When the band of the O-H stretch of OH bonded to Si (one mode per cell) at the reacting site before the step O-SiMe3* + AlMe2(OiPr) → O-AlMe(OiPr)* + SiMe4 (earlier: SiMe3(NMe2) binds at O-H and loses NMe2 as HNMe2) on (101)-oriented alpha-cristobalite SiO2 with 4.9 Q3 Si-OH surface sites per nm² (computational cell 1.6 nm² in area) is calculated with PBEsol (remark: not checked against measurements; rough, from few k-points), the total in-plane IR intensity per cell (both components added) is 250 km/mol.